1. CaGaNO (Pca2_1): DFT (r2SCAN) energy at which optical absorption first reaches 10 per micrometre 4.312 eV, index of refraction at 589 nm 2.158, index of refraction at 193 nm 2.391, extinction coefficient k at 193 nm 0.908
2. Co4Pd5Ni (P2/m): PET-OMat-S (machine-learned potential) K_0 155 GPa
3. Cu2NiO2 (C2/c), collinear uudd ordering: DFT (PBEsol) magnetization M 0.00 μB/atom
4. Ti3NbFe (C2/m): DFT-LDA (remark: doubtful: it includes the strain energy of another functional's geometry) formation enthalpy -0.14 eV/atom